With r2SCAN+rVV10, we obtain for a short-circuited Ru(0001)/wurtzite AlN(0001)/Ru(0001) capacitor (8 cation planes thick, hcp Ru strained to fit the film, abrupt single-domain model, with 1/3 N added for each outermost cation at its top interface) (remark: not checked against measurements; such voltages were far off in lab checks, mostly with the wrong sign) a built-in potential difference at zero D field (electron SBH, top minus bottom) of -0.41 V. With RPBE on r2SCAN+rVV10 geometries, we obtain for the TiN/o-ZrO2/TiN stack in short circuit ((001)-oriented Pca2_1 film, Ti-terminated (111) electrodes) (8 cation planes thick, rock-salt TiN strained to fit the film, abrupt single-domain model, polarization counted from cubic fluorite, with 1/2 H added for each outermost cation at its top interface) (remark: not checked against measurements; a band edge is near the Fermi level in r2SCAN+rVV10, so carriers may spill into the film; electrons in the film probably pin an interface's barrier; such voltages were far off in lab checks, mostly with the wrong sign) a built-in potential difference at zero D field (electron SBH, top minus bottom) of 0.09 V. With TASK on r2SCAN+rVV10 geometries, we obtain for a short-circuited capacitor of tetragonal P4mm PbZr0.5Ti0.5O3(001) with Ir-terminated IrAl(001) electrodes (16 cation planes thick, ending in (Zr,Ti)O2 below and PbO above, ordered alloy, CsCl-type IrAl strained to fit the film, abrupt single-domain model) (remark: not checked against measurements; the electrode is strained by up to 5.7%; sensitive to the k-mesh; carriers spilled into the film in r2SCAN+rVV10, so barriers and fields reflect a pinned band edge, not the interface; such voltages were far off in lab checks, mostly with the wrong sign) a built-in potential difference at zero D field (electron SBH, top minus bottom) of 0.85 V. Calculations on a short-circuited Ru(0001)/HfO2(111)/Ru(0001) capacitor with a polar Pca2_1 film (6 cation planes thick, hcp Ru strained to fit the film, abrupt single-domain model, polarization counted from cubic fluorite, with 1/2 O added for each outermost cation at its top interface) with LDA on r2SCAN+rVV10 geometries (remark: not checked against measurements; such voltages were far off in lab checks, mostly with the wrong sign) yield a built-in potential difference at zero D field (electron SBH, top minus bottom) of 0.38 V. Calculations on a short-circuited Mo(110)/HfO2(001)/Mo(110) capacitor with a polar Pca2_1 film (8 cation planes thick, bcc Mo strained to fit the film, abrupt single-domain model, polarization counted from cubic fluorite, with 1/2 H added for each outermost cation at its top interface) with r2SCAN+rVV10 (remark: not checked against measurements; such voltages were far off in lab checks, mostly with the wrong sign) yield a built-in potential difference at zero D field (electron SBH, top minus bottom) of -0.11 V. Calculations on a shorted capacitor of wurtzite Al0.67Sc0.33N (0001) on Pt(111) and under Hf-ended HfN(111) (8 cation planes thick, ordered alloy with zigzag chains of the rarer cation, fcc Pt and rock-salt HfN strained to fit the film, abrupt single-domain model) with TASK on r2SCAN+rVV10 geometries (remark: not checked against measurements; such voltages were far off in lab checks, mostly with the wrong sign) yield a built-in potential difference at zero D field (electron SBH, top minus bottom) of -1.53 V. Calculations on a short-circuited W(110)/Hf0.5Zr0.5O2(001)/W(110) capacitor with a polar Pca2_1 film (8 cation planes thick, ordered alloy, bcc W strained to fit the film, single domain, polarization counted from cubic fluorite, with Sn in place of all the outermost cations at its top interface) with PBEsol on r2SCAN+rVV10 geometries (remark: not checked against measurements; an interface reacted; such voltages were far off in lab checks, mostly with the wrong sign) yield a built-in potential difference at zero D field (electron SBH, top minus bottom) of 0.43 V. With LDA on r2SCAN+rVV10 geometries, we obtain for the TiN/o-Hf0.5Zr0.5O2/TiN stack in short circuit ((001)-oriented Pca2_1 film, N-terminated (111) electrodes) (8 cation planes thick, ordered alloy, rock-salt TiN strained to fit the film, abrupt single-domain model, polarization counted from cubic fluorite, with 1 O added for each outermost cation at its top interface) (remark: not checked against measurements; an electrode reconstructed; sensitive to spin; such voltages were far off in lab checks, mostly with the wrong sign) a built-in potential difference at zero D field (electron SBH, top minus bottom) of -0.19 V. Calculations on a short-circuited Mo(110)/ZrO2(001)/Mo(110) capacitor with a polar Pca2_1 film (8 cation planes thick, bcc Mo strained to fit the film, abrupt single-domain model, polarization counted from cubic fluorite, with 1/2 N added for each outermost cation at its top interface) with TASK on r2SCAN+rVV10 geometries (remark: not checked against measurements; such voltages were far off in lab checks, mostly with the wrong sign) yield a built-in potential difference at zero D field (electron SBH, top minus bottom) of -0.27 V. With TASK on r2SCAN+rVV10 geometries, we obtain for a T-phase (P4mm) PbZr0.5Ti0.5O3 (001) layer between two grounded Pt (001) contacts (16 cation planes thick, ending in (Zr,Ti)O2 below and PbO above, ordered alloy, fcc Pt strained to fit the film, abrupt single-domain model) (remark: not checked against measurements; such voltages were far off in lab checks, mostly with the wrong sign) a built-in potential difference at zero D field (electron SBH, top minus bottom) of 0.50 V. Calculations on the TaN/o-Hf0.5Zr0.5O2/TaN stack in short circuit ((001)-oriented Pca2_1 film, Ta-terminated (111) electrodes) (8 cation planes thick, ordered alloy, rock-salt TaN strained to fit the film, abrupt single-domain model, polarization counted from cubic fluorite, with 1/2 F added for each outermost cation at its top interface) with LDA on r2SCAN+rVV10 geometries (remark: not checked against measurements; an electrode reconstructed; such voltages were far off in lab checks, mostly with the wrong sign) yield a built-in potential difference at zero D field (electron SBH, top minus bottom) of -0.24 V. Calculations on a shorted capacitor of polar (Pca21) ZrO2 (001) between W(110) electrodes (8 cation planes thick, bcc W strained to fit the film, abrupt single-domain model, polarization counted from cubic fluorite, with 1/2 O added for each outermost cation at its top interface) with LDA on r2SCAN+rVV10 geometries (remark: not checked against measurements; such voltages were far off in lab checks, mostly with the wrong sign) yield a built-in potential difference at zero D field (electron SBH, top minus bottom) of -0.30 V. Calculations on a zero-bias junction of w-Al0.67Sc0.33N(0001) with Ti-terminated TiN(111) on both sides (8 cation planes thick, ordered alloy with zigzag chains of the rarer cation, rock-salt TiN strained to fit the film, single domain, with 1/3 O added for each outermost cation at its top interface) with TASK on r2SCAN+rVV10 geometries (remark: not checked against measurements; the electrode is strained by up to 5.6%; an interface reacted; sensitive to spin; carriers spilled into the film in r2SCAN+rVV10, so barriers and fields reflect a pinned band edge, not the interface; such voltages were far off in lab checks, mostly with the wrong sign) yield a built-in potential difference at zero D field (electron SBH, top minus bottom) of -0.54 V.